First-principles data

crystal; space group; system; experimental value; theory; remark; result
orthorhombic manganese iron germanide (MnFeGe); Pmmn; (010) slab, 9.4 Å thick layer; -; PBEsol; -; "density of states within about 0.2 eV of the Fermi level 0.750 states/eV per atom; spin polarisation near the Fermi level -40.28 %; largest spin moment on one atom 3.132 μB"
(110) tetragonal AgBSe2 surface; I-42d; 10.0 Å thick layer; -; r2SCAN+D3(BJ)-ATM; -; electron affinity 3.7 eV
triclinic ClIPdSe; P-1; -; -; HSEsol; -; calculated band gap 1.4 eV
hexagonal tantalum tungsten carbide (TaWC2); P-6m2; (11-20) slab, 7.4 Å thick layer; -; PBEsol; -; density of states within about 0.2 eV of the Fermi level 0.563 states/eV per atom
Tl2AlGaSe4; I-42m; -; -; evGW0@r2SCAN; -; calculated band gap 1.2 eV
rhombohedral zirconium niobium sulfide (Zr3NbS8); R-3m; ultrathin sheet, 1L nanosheet; -; rev-vdW-DF2; -; calculated band gap 0.0 eV
Co; -; (0001)-oriented slab, thickness of about 10 Å, with substitution of the outermost Co by Rh; -; MS1; -; magnetic moment 1.1 μB per atom
trigonal Al2AsBP2; P3m1; -; -; PET-MAD-S 1.6 (machine-learned potential); -; lowest optical phonon at the zone centre (negative if imaginary) 101.6 cm⁻¹
hexagonal delafossite CuO2Sc; -; vanadium on the Sc site, sublattice concentration 1/8; -; r²SCAN; -; net spin moment of the cell 2 μB
tetragonal Ba4PtPd2 intermetallic; I-42d; Au on the Pt site, sublattice concentration 1/4; -; PBEsol; doubtful: two programs disagree under PBEsol; substitution energy 0.1 eV
(100) tetragonal PuSbTe surface; P4/nmm; 10.7 Å thick layer; -; PBEsol; -; surface energy 1.0 J/m²
MgGaSnN3; Cc; neutral Sn vacancy, 36-atom cell; -; r²SCAN; -; "mean outward shift of the defect site's first shell of neighbours 0.240 Å; largest shift of a host atom 0.258 Å"
cubic CaYAgCu intermetallic; F-43m; neutral Ca antisite on the Y site, 32-atom simulation cell, with respect to the elemental phases; -; optB86b-vdW; doubtful: it includes the strain energy of another functional's geometry; formation energy 0.0 eV
trigonal ordered PdSe1.75S0.25; P3m1; -; -; rMS-RPBEl; doubtful: it includes the strain energy of another functional's geometry; energy of mixing from PdSe2 and PdS2 in the P-3m1 structure 2.368 meV/atom
L12 FeNi3; -; -; saturation moment per atom 1.2 μB (Cu3Au type, ordered, approximate); HSE06; -; magnetic moment 1.5 μB per atom
Mg5Pd; P4/mmm; -; -; PBEsol; without LO-TO splitting; highest zone-center phonon 280 cm⁻¹